DFT results

Calculations on tetragonal Cu1 P1 Y1 (space group I4_1md) with WC (remark: doubtful: it includes the strain energy of another functional's geometry) yield an E_f of -1.1 eV per atom.

With HSE06, we obtain for monoclinic Fe1 Pd1 Sb4 (space group P2_1/c) (remark: doubtful: it includes the strain energy of another functional's geometry) an E_f of 0.0 eV per atom.

With HSE06, we obtain for monoclinic Nb4 Ru1 (space group C2/m) (remark: doubtful: it includes the strain energy of another functional's geometry) an E_f of -0.2 eV per atom.

Calculations on orthorhombic europium diselenide (space group Immm) with PBEsol yield an E_f of -1.4 eV per atom.

With PBEsol, we obtain for monoclinic Co8 Ir2 Ni1 Pt1 (space group C2) an E_f of 0.0 eV per atom.

Calculations on monoclinic In4 Ir6 Sc3 Zr1 (space group Pm) with MACE-MPA-0 (machine-learned potential) yield an E_f of -0.6 eV per atom.

Calculations on triclinic Cs1 La1 S1 Te1 (space group P1) with PET-OMAD-S (machine-learned potential) yield an E_f of -1.6 eV per atom.

Calculations on IrPt3 (space group P4/nmm) with PBEsol yield an E_f of 0.0 eV per atom.